{"compound": "TiRuSi", "space_group": "Pnma", "system": "(001) surface, 3.6 Å film", "method": "GGA-PBE", "surface energy [J/m2]": 2.27}